Computed values

AlMn (Pm-3m, cubic) (on the lattice of MnZn) was studied in r2SCAN (remark: doubtful), where its density of states within about 0.4 eV of the Fermi level equals 0.971 states/eV per atom. Within LDA, Zr₅HfN₆ (P-6m2, hexagonal) (+2% biaxial strain in the (10-10) plane) is found to have a density of states within about 0.4 eV of the Fermi level of 0.305 states/eV per atom. Within PBE, MnFePtNi9 (P4mm) (+2.4% shear strain between [110] and [001]) is found to have a density of states within about 0.4 eV of the Fermi level of 1.133 states/eV per atom, a spin polarisation near the Fermi level of -41.34 %, a largest spin moment on one atom of 3.371 μB, an energy relative to the unstrained cell of 2.593 meV/atom and a shear stress of 2.990 GPa. Pb₄Zr₂C₃Ge₃ (P3m1, trigonal) was studied in PBE, where its density of states within about 0.4 eV of the Fermi level equals 0.453 states/eV per atom.